Simulation summary

Si(110) with a monolayer of H (one on each outermost Si atom), etch step (*Si)(*SiH)2SiF + H2O(g) → (*SiH)2SiF(OH) + *SiH (H2O breaking the Si-Si back bond), lateral cell size: 1.25 nm²
functional: r²SCAN+rVV10
Δμ_z per cell (TS − initial surface, z pointing out of the surface): 0.23 e Å
Hirshfeld partial charge on the reacting oxygen in the transition state: -0.12 e
Hirshfeld partial charge on the reacting hydrogen in the transition state: 0.11 e
change in surface-normal dipole per cell with products adsorbed vs. the pre-reaction surface (outward positive): -0.07 e Å

OH-functionalized amorphous SiO₂ at 4.1 OH/nm², etch step (*O)2SiF2 + CHF3(g) → (*O)SiF3 + *OCHF2 (CHF3 breaking the Si-O back bond; once the site has reacted with 1 HF), Si center, neighbors before reaction F (1.57 Å), F (1.58 Å), O (1.60 Å) and O (1.61 Å), scission of the 1.61 Å bond, 1.45 nm² cell
functional: r²SCAN+rVV10
remark: one patch of a glass that a learned potential made; one site of one small amorphous model; the saddle may be that of another motion; the surface is metastable, as it has a lower form
Δμ_z per cell (TS − initial surface, z pointing out of the surface): -0.27 e Å